hafnium at the Σ13 (431)[1̄11] symmetric tilt boundary of body-centered cubic Mo, 1.01 nm² per solute atom | DFT (PBEsol) (remark: the same calculation in r2SCAN missed its lab check) | segregation energy at the most stable site, relative to a substitutional site in bulk Mo (negative = favorable segregation): -0.70 eV